Cu2Ag in Cmcm | r2SCAN | cell volume per atom: 13 A^3/atom